With r²SCAN, we obtain for a substitutionally disordered alloy of Ru₀.₅Ti₀.₅ in P6₃/mmc (remark: The cell didn't keep the structure that is given, since the atoms of one kind of site moved 0.44 Å together, its atoms lie 0.43 Å (rms) from their sites and it was strained by 11%, so its values are those of a distorted form) a ΔH_mix of -373.6 meV atom⁻¹, an alloy interaction parameter of -1.495 eV per shared site, a ρ of 8.38 g/cm^3 and a deviation from Vegard's law, (V − V_Vegard)/V_Vegard of -1.8 %.
With r2SCAN+rVV10, we obtain for a random alloy of Sr2.667Ca0.333SiO in Pnma a ΔH_mix of 8.4 meV atom⁻¹, an alloy interaction parameter of 0.142 eV per shared site, a ρ of 3.90 g/cm^3 and a deviation from Vegard's law, (V − V_Vegard)/V_Vegard of 0.2 %.